Calculated properties

When BuSH adsorbed on amorphous SiO2 with 4.1 OH per nm² (coverage 0.69 per nm², intact) is calculated with RPBE-D3//r2SCAN+rVV10 (remark: the same calculation in r2SCAN+rVV10 missed its lab check; one small patch, and a learned potential made the glass; the surface is metastable, as it has a lower form), the adsorption energy, negative when adsorption is favourable is -0.87 eV.